formula	space group	case	method	remark	result
alpha-quartz SiO2	P3221	interstitial F next to interstitial H, net spin 1 μB at charge +1 and 0 μB at charge 0, in a metastable form at charge 0	DFT-r2SCAN	one charge would lose its carrier to a band; this method missed its lab check	transition level ε(+/0) measured from the VBM -0.18 eV; transition level ε(+/0) measured down from the CBM 6.78 eV
zinc-blende indium(III) arsenide	F-43m	F_As, charge state 0, optimized geometry with off-center F, similar to an interstitial-vacancy complex	HSE06 (partly with r2SCAN force constants) + T-matrix	not checked against measurements; rough, as a distortion around the defect is nearly unstable	phonon frequency at the scattering resonance 2.7 THz
amorphous indium zinc oxide with an atomic In:Zn ratio of 1:3	-	Zn atom (bonded to 4 O; 2.53 Å from the defect) at interstitial H (charge +1; as a hydroxyl; nearest metals Zn at 2.5 Å, Zn at 2.5 Å, Zn at 2.6 Å, Zn at 2.6 Å and Zn at 2.6 Å)	DFT-r2SCAN	not checked against measurements; a learned potential made the glass; includes a lasting rearrangement of the glass; without the cell's charged background, about 0.2 eV higher per unit of positive charge; with the core hole its sign may differ	Zn 1s BE shift (initial state only) vs. mean Zn BE of the defect-free film 0.14 eV; Zn 1s binding energy shift without final-state effects, relative to the same atom in the absence of the defect 0.17 eV
*C2H5 → *CH3CH + *H on the N/Ti-terminated TiN(100) facet	-	-	RPBE//rev-vdW-DF2	not checked against measurements	energy of reaction with all species adsorbed separately 1.66 eV
reaction Co(CH3NC(CH3)NCH2)(Me-amd)* → Co(Me-amd)* + CH3NC(CH3)NCH2* on Co(0001)	-	Me-amd: N,N'-dimethylacetamidinate	rev-vdW-DF2	this method puts whole depositions too far uphill	energy of reaction with all species adsorbed separately 0.12 eV
Si3Ge in the P-4m2 structure with 2.08% substitution of Si by Sb (7.5×10²⁰ cm⁻³)	-	ordered alloy, periodic array of neutral dopants, site beside 2 Si and 2 Ge, at the undoped r2SCAN lattice, site symmetry mm2, no spin-orbit coupling	HSE06 on r2SCAN geometries	this method missed its lab check; another form is close in energy, and other methods may prefer it	rigid-band optical mass m*_opt along c of the undoped crystal at matched electron density 0.414 m_0; optical effective mass perpendicular to the c axis (undoped host, rigid bands, same electron concentration) 0.443 m_0
amorphous multicomponent oxide with In, Ga and Zn cations in a mole ratio of 3:1:1	-	O atom (bonded to 1 In, 1 Ga and 2 Zn; 3.15 Å from the defect) at interstitial H (charge -1; as H on metal; nearest metals In at 1.9 Å, In at 2.1 Å, In at 2.9 Å, In at 3.2 Å and In at 3.7 Å)	DFT-r2SCAN	not checked against measurements; a learned potential made the glass; usually not the lowest form at this charge; includes a lasting rearrangement of the glass; without the cell's charged background, about 0.2 eV higher per unit of positive charge; with the core hole its sign may differ	O 1s BE shift (initial state only) vs. mean O BE of the defect-free film -0.42 eV; O 1s binding energy shift without final-state effects, relative to the same atom in the absence of the defect -0.20 eV
gas-phase reaction Ru(C2H5)Cp(CO)2 + Si(OH)4 → Ru(OSi(OH)3)(C2H5)(CO)2 + CpH	-	second reactant: a molecular model of a silanol, in a model with no Si-H; surface modeled: silica	ωB97M-V//ωB97X-D3(BJ)	not checked against measurements; the saddle lies below the separated products; another of the model's groups binds in the highest saddle, which may lie too low; part of the path wasn't followed, so the barrier may be higher	activation enthalpy ΔH‡ at 298 K for the singlet pathway from isolated reactants 118.6 kJ/mol
baddeleyite-type hafnium dioxide	-	N_O-Al_Hf, charge -1, spin 1/2, on the O site with 3 Hf at a mean 2.08 Å, about C1 symmetry, nucleus: N with 1 Al at 1.99 Å and 2 Hf at 2.17 to 2.20 Å, part of the defect and with the most spin	DFT-HSE06	this charge is never the stable one	¹⁴N principal hyperfine coupling constant (smallest in magnitude) -17.1 MHz; ¹⁴N principal hyperfine coupling constant (middle by magnitude) -17.5 MHz; largest-magnitude principal component of the nitrogen-14 hyperfine interaction 95.3 MHz; core-polarization contribution to the ¹⁴N isotropic hyperfine coupling constant -37.8 MHz
bare W(110) surface	-	reaction [C4H11O3P]* + Ru(tmm)(CO)3 → [C4H11O3P]Ru(tmm)(CO)2* + CO (Ru(tmm)(CO)3 = tricarbonyl(trimethylenemethane)ruthenium) at a full inhibitor layer of butylphosphonic acid (bound by BuPO3H2 → PC4H10O3* + ½ H2; 5.4 per nm²), 1.48 nm² surface unit cell, gas-phase pressure of 10 Pa	transition-state theory on optB88-vdW//r2SCAN+rVV10	not checked against measurements; from a constrained structure, not a true saddle; the final products' energy is unknown; with estimated vibrations	log10 of the net rate per site in s⁻¹ at 150 °C, ignoring competing reactions -73.6; log10 of the net rate per site in s⁻¹ at 250 °C, ignoring competing reactions -60.2; log10 of the net rate per site in s⁻¹ at 350 °C, ignoring competing reactions -51.0
amorphous Ga-Zn oxide (Ga:Zn = 1:2)	-	O atom (neighbours Ga at 1.83 Å (which has 4 O), Zn at 1.90 Å (5 O), Zn at 1.94 Å (4 O); 2.51 Å from the defect) at interstitial H (charge 0; as H on metal; nearest metals Zn at 1.7 Å, Zn at 1.9 Å, Zn at 2.9 Å, Zn at 3.0 Å and Ga at 3.1 Å)	LAK on r2SCAN geometries	a learned potential made the glass; this form is never the stable one in HSE06	isotropic hyperfine interaction constant of the ¹⁷O nucleus -45.0 MHz; smallest-magnitude principal value of the ¹⁷O hyperfine tensor -16.0 MHz; ¹⁷O hyperfine coupling Ayy (intermediate-magnitude principal value) -16.0 MHz; principal ¹⁷O hyperfine coupling constant of largest magnitude -103 MHz
gas-phase reaction Sn(SH)2⁻ → Sn(SH) + SH⁻	-	-	ωB97M-V//ωB97X-D3(BJ)	not checked against measurements	fragmentation energy at 0 K 1.98 eV
amorphous multicomponent oxide with In, Ga and Zn cations in a mole ratio of 1:1:4	-	O atom (bonded to 1 In, 1 Ga and 1 Zn; to 1 In, 1 Ga and 2 Zn without the defect; 3.41 Å from the defect) at interstitial H (charge -1; as H on metal; nearest metals Zn at 1.7 Å, In at 1.9 Å, Zn at 2.5 Å, In at 2.9 Å and Zn at 3.2 Å)	HSE06 on r2SCAN geometries	such values missed their lab check; a learned potential made the glass; usually not the lowest form at this charge	C_Q(¹⁷O) 4.29 MHz
gaseous tetrakis(diethylamido)zirconium (Zr(NEt2)4)	-	C atom (bonded to 3 H and C; one of 8 alike), isolated gas-phase molecule	HSE06 ΔSCF on r2SCAN+rVV10 geometries	its lab check passed, but lacked some of these elements	C 1s core ionization energy (vacuum-level reference, calibrated using one measured peak) 289.97 eV; C 1s binding energy shift relative to C bonded to 4 H in gas-phase CH4 -0.87 eV
thermal ALD cycle MoF5 → purge → Si3H8 → purge for MoSi2 on Si-terminated MoSi2(112) of the tetragonal phase	-	doses: 10 Pa for 2 s then 100 Pa for 10 s, with 5 s purges	a mean-field microkinetic model on optB88-vdW//rev-vdW-DF2 (worse than guessing on published processes)	this model missed its lab check; growth from the precursor alone may be false; saturation is unsure, as dense layers rebuild the surface; unlimited, CVD-like growth from an endless supply of gas, off the film's composition; the outcome rests on a by-product's vapour pressure, which is very unsure	net Mo growth per cycle at 200 °C 640 atoms/nm²; net Si growth per cycle at 200 °C 0.026 atoms/nm²
0°-aligned MoSe2/MoSe2 bilayer (bottom layer AbA, top layer BcB)	-	in-plane lattice strained +4% along both axes, site letters run upward, cations lowercase and anions uppercase	rev-vdW-DF2 with spin-orbit coupling	not checked against measurements	valence-band maximum (VBM) at Γ vs. vacuum above the slab -5.164 eV; layer 1 contribution to the VBM (layers counted from the bottom) 46 %; layer 2 contribution to the VBM (layers counted from the bottom) 55 %; K-point conduction-band minimum (CBM) measured from the upper-surface vacuum level -4.638 eV; fraction of the CBM probability density in layer 1 from the bottom 100 %; fraction of the CBM probability density in layer 2 from the bottom 0.00 %
subsurface interstitial F under the Ni/Si-terminated NiSi(111) surface	-	axes b < a < c, 1.3 F atoms/nm², most stable site up to 2.15 Å deep	rev-vdW-DF2	a host atom moved far off its site; metastable, as a structure with a displaced host atom lies lower	F height above the topmost atoms of the clean surface -1.73 angstrom; d_min(F–Si) 1.84 angstrom; q_Bader(F) -0.94 e
CNH* dissociation to NH* + C* over the Si-terminated C54-TiSi2(111) slab	-	-	rev-vdW-DF2	the surface itself rearranges	r(C···N) of the scissile bond in the transition structure 1.97 angstrom; TS imaginary mode frequency with a frozen slab (absolute value) 313 cm^-1; q_ads(TS), net Bader charge -2.74 e; ΔE_ZPE‡ for the forward reaction -0.07 eV
free-standing (110) slab of monoclinic (P21/c) Hf0.5Zr0.5O2 with 8 cation layers	-	alternating Hf and Zr planes, bare surfaces	r2SCAN+rVV10	not checked against measurements	interlayer spacing between cation layers 7 and 8 (numbered from the surface with the higher vacuum level) 1.268 angstrom
2×1-reconstructed Si(100) slab with both atoms of every dimer singly H-terminated	-	Cl atom (in Cl2HSi; bonded to Si; one of 2 alike) of the adsorbed product of the step Si-H* + SiHCl3 → Si-SiHCl2* + HCl, 0.85 nm⁻² coverage	r2SCAN+rVV10	the product may have lower forms	interatomic distance between bonded Cl and Si atoms 2.06 angstrom; vertical offset Δz from the highest non-H atom of the pre-adsorption surface 3.2 angstrom
overlayer of NH on Si-terminated CoSi2(111)	-	supercell area of 1.12 nm²	RPBE//rev-vdW-DF2	not checked against measurements	integral formation energy per adsorbate at 0.9 nm⁻², NH3(g)/H2(g) references 0.65 eV
V–Ge pair (neutral atoms, isolated)	-	lowest electronic state found, interaction energy divided by the bare nuclear Coulomb repulsion	scalar-relativistic r2SCAN	not checked against measurements; r2SCAN's free V atom has a configuration that isn't the lowest in CCSD(T)	screening function of the repulsive pair potential at 0.9 Å 0.0134; screening function of the repulsive pair potential at 1 Å 0.00945; screening function of the repulsive pair potential at 1.1 Å 0.00653; screening function of the repulsive pair potential at 1.2 Å 0.00447; screening function of the repulsive pair potential at 1.3 Å 0.00304; screening function of the repulsive pair potential at 1.4 Å 0.00204
gas-phase dissociation BF3(thf)⁺ (in loosely held pieces) → BF3⁺ + THF	-	thf: tetrahydrofuran	ωB97M-V//ωB97X-D3(BJ)	not checked against measurements	fragmentation energy at 0 K 6.16 eV
the gas-phase reaction GaCl2(NEt2) → GaHCl2 + EtN=CHMe	-	-	ωB97M-V//PBE0-D3(BJ)	not checked against measurements	ΔH_298K for the reaction 107.8 kJ/mol; reaction Gibbs energy, ΔrG, at T = 298 K and p = 1 bar 54 kJ/mol; reaction Gibbs energy, ΔrG, at T = 500 K and p = 1 bar 14 kJ/mol; reaction Gibbs energy, ΔrG, at T = 700 K and p = 1 bar -25 kJ/mol
C5H5 adsorbate layer on the copper (111) surface	-	supercell area of 1.41 nm²	RPBE//rev-vdW-DF2	not checked against measurements	integral formation energy per adsorbate at 0.7 nm⁻², CH4(g)/H2(g) references 6.93 eV; integral formation energy per adsorbate at 1.4 nm⁻², CH4(g)/H2(g) references 6.99 eV; integral formation energy per adsorbate at 2.1 nm⁻², CH4(g)/H2(g) references 7.03 eV; integral formation energy per adsorbate at 2.8 nm⁻², CH4(g)/H2(g) references 7.16 eV; integral formation energy per adsorbate at 3.5 nm⁻², CH4(g)/H2(g) references 7.53 eV; integral formation energy per adsorbate at 4.3 nm⁻², CH4(g)/H2(g) references 7.77 eV
hydroxylated α-Al2O3(0001), with 15.3 bridging OH per nm²	-	ordered monolayer of the aminosilane C22H49NSi (O-H* + R-SiMe2(NMe2) → O-SiMe2R* + HNMe2, R = octadecyl), 2.04 molecules per nm², 2 per cell	optB88-vdW on rev-vdW-DF2 geometries	not checked against measurements	reaction energy per molecule relative to the uncoated surface and gas-phase molecules (negative = favorable) -2.22 eV
the gas-phase dissociative electron attachment e⁻ + C2F5CH2OH → CF3CF2CHOH + H⁻	-	parent molecule: 2,2,3,3,3-pentafluoro-1-propanol	B2GP-PLYP-D3(BJ)//ωB97X-D3(BJ)	not checked against measurements	0 K thermochemical threshold energy 3.43 eV
SrTiO3 (perovskite)	-	(111) film at +3% biaxial strain, space group Cc, pseudocubic axes a ≤ b ≤ c	PBEsol on r2SCAN+rVV10 geometries	this method missed its lab check	electronic contribution to the permittivity along a 5.68; b-axis optical permittivity 5.81; ε∞ (E ∥ c) 5.83
a-InGaZnO4 at a low density of 5.24 g/cm³	-	O atom (bonded to 2 Ga and 1 Zn; 2.84 Å from the defect) at interstitial H (charge -1; as H on metal; nearest metals Zn at 1.6 Å, In at 2.0 Å, Ga at 2.9 Å, Ga at 3.1 Å and In at 3.3 Å)	DFT-r2SCAN	not checked against measurements; a learned potential made the glass; usually not the lowest form at this charge; without the cell's charged background, about 0.2 eV higher per unit of positive charge; with the core hole its sign may differ	O 1s BE shift (initial state only) vs. mean O BE of the defect-free film -0.22 eV; O 1s binding energy shift without final-state effects, relative to the same atom in the absence of the defect -0.22 eV
ZrO2:Al (6.25 cat%) in the monoclinic P21/c phase with compensating V_O on 1.56% of sites	-	epitaxially strained to the (001) plane of the polar phase at -2% biaxial strain, in its own lowest-energy orientation, single Zr30Al2O63 SQS	r2SCAN+rVV10	-	mean atomic charge of Al from Bader analysis 2.59 e; mean atomic charge of Zr from Bader analysis 2.67 e; mean atomic charge of O from Bader analysis -1.36 e
polar orthorhombic (space group No. 29) ZrO2 co-substituted with Y (6.25% of cation sites) and Ge (3.12% of cation sites) plus compensating O-site vacancies (1.56% of O sites)	-	fully relaxed, single Zr29Y2GeO63 SQS	DFT-r2SCAN	not checked against measurements	a lattice parameter 5.286 angstrom; lattice parameter b 5.090 angstrom; c-axis lattice parameter 5.119 angstrom
β-silicon nitride	-	Pd_Si, μ_tot(q = +1) = 1 μB, μ_tot(q = 0) = 2 μB	DFT-r2SCAN	the spin is unsure; from an extrapolated curve; such barriers missed their lab check, and real ones can be far lower	Eb (Marcus), hole capture, q = 0 0.09 eV